Calculated properties

H interstitial in amorphous In-Ga-Zn-O (In:Ga:Zn = 1:3:6), mean for O sites with a first coordination shell of 1 In, 1 Ga and 2 Zn | DFT-r2SCAN (remark: a learned potential made the glass; not checked against measurements) | ΔE_site relative to the average oxygen site (charge +1) 0.12 eV
bare Ru(0001), reaction [CH3O3S]* + Hf(NMe2)4 → NMe2* + [CH3O3S]Hf(NMe2)3* (Hf(NMe2)4 = tetrakis(dimethylamido)hafnium) at a full inhibitor layer of methanesulfonic acid (bound by MeSO3H → CH3SO3* + ½ H2; 5.7 per nm²), less one molecule per cell,, 1.57 nm² cell, gas at 10 Pa | transition-state theory on r2SCAN+rVV10 (remark: not checked against measurements; with estimated vibrations) | log10 of the forward prefactor in s⁻¹ at 250 °C, with the adsorbed state as the initial state 13.1 | lg(k/s⁻¹) for the reaction starting from the adsorbed state, 250 °C -9.1
clean (100)-oriented TiN surface, reaction Ru(PhEt)(Et-chd) → Ru(PhEt)* + Et-chd* (Ru(PhEt)(Et-chd) = (1-ethyl-1,4-cyclohexadiene)(ethylbenzene)ruthenium) at a full inhibitor layer of butanal (bound by butanal → C4H7O* + ½ H2; 5.6 per nm²), in-plane cell area 1.78 nm², pressure of the gas 10 Pa | transition-state theory on r2SCAN+rVV10 (remark: not checked against measurements; from a constrained structure, not a true saddle; its electronic state is in doubt; with estimated vibrations) | log10 of the forward prefactor in s⁻¹ at 250 °C, with the adsorbed state as the initial state 13.9 | lg(k/s⁻¹) for the reaction starting from the adsorbed state, 250 °C -40.5
neutral Ta atom interacting with a neutral Pt atom in vacuum, lowest-energy state found, zero impact parameter, as a function of c.m. collision energy | scalar-relativistic r2SCAN (remark: not checked against measurements; lacks spin-orbit coupling, which matters here) | classical turning point at 1 eV 1.754 Å | classical turning point at 3 eV 1.709 Å | classical turning point at 10 eV 1.601 Å | classical turning point at 30 eV 1.438 Å | classical turning point at 100 eV 1.212 Å
a-InGaZnO4 obtained at a quenching rate of 3 K ps⁻¹, Ga atom (bonded to 4 O; 2.87 Å from the defect) at interstitial H (charge -1; as H on metal; nearest metals In at 1.8 Å, Ga at 2.7 Å, Zn at 2.9 Å, Ga at 2.9 Å and In at 2.9 Å) | DFT-r2SCAN (remark: not checked against measurements; a learned potential made the glass; usually not the lowest form at this charge; includes a lasting rearrangement of the glass; without the cell's charged background, about 0.2 eV higher per unit of positive charge; with the core hole its sign may differ) | initial-state Ga 1s binding energy relative to the average for gallium in the defect-free film 0.38 eV | Ga 1s binding energy shift in the initial-state approximation, relative to the same atom without the defect -0.03 eV
gaseous InMe2(NiPr2), name: (diisopropylamido)dimethylindium | ωB97X-D3(BJ) | In Hirshfeld charge 0.58 e | stockholder (Hirshfeld) charge on each methyl ligand -0.18 e | Hirshfeld charge on the diisopropylamido ligand -0.21 e
amorphous In-Zn-O with In:Zn = 1:3, O atom (neighbours Zn at 1.86 Å (which has 4 O), Zn at 1.90 Å (4 O), Zn at 1.92 Å (4 O); 3.65 Å from the defect) at interstitial H (charge -1; as H on metal; nearest metals Zn at 1.7 Å, Zn at 1.7 Å, Zn at 2.5 Å, Zn at 2.7 Å and Zn at 2.8 Å) | HSE06 ΔSCF on r2SCAN geometries (remark: not checked against measurements; a learned potential made the glass; usually not the lowest form at this charge; without the cell's charged background, about 0.2 eV higher per unit of positive charge) | ΔEB(O 1s) with respect to the pristine-film O average -0.97 eV
Zr(NEtMe)4 adsorbed on amorphous Al2O3 with 7.2 OH per nm², molecular adsorption, coverage 0.45 nm⁻² | r2SCAN+rVV10 (remark: one small patch, and a learned potential made the glass; the surface is metastable, as it has a lower form; at best metastable, as a reacted form is lower in r2SCAN+rVV10; a bond of the surface opens) | shortest interfacial Zr-O bond, adsorbate Zr to substrate O 2.57 Å | shortest interfacial N-Al bond, adsorbate N to substrate Al 1.96 Å | smallest H-acceptor separation among surface-donated O-H···N hydrogen bonds 2.10 Å | largest change in Zr–N bond distance upon adsorption 0.272 Å | largest change in C–N bond distance upon adsorption 0.030 Å | largest adsorption-induced change in C-C bond length -0.010 Å